Calculated properties

According to HSE06 + one-dimensional multiphonon theory, a vacancy–Al defect pair (V_Zn–Al_Zn) in InGaZnO4 (IGZO) (space group P2/m) (cation-ordered cell, M = 1 μB at charge 0, M = 0 μB at charge -1) (remark: one charge is never the lowest (negative U); the carrier changes its orbital on the way; such values missed their lab check badly, and real capture can be far faster) has a direct multiphonon-emission cross section for conduction-band electron capture at 300 K, q = 0 of 8.2e-18 cm², a direct multiphonon-emission cross section for conduction-band electron capture at 150 K, q = 0 of 2.5e-18 cm², a direct multiphonon-emission cross section for conduction-band electron capture at 450 K, q = 0 of 1.6e-17 cm², a direct multiphonon electron capture coefficient at 300 K for the defect in charge state 0 of 1.9e-10 cm³/s and an activation energy of the electron capture cross-section near 300 K, charge state 0 of 0.05 eV.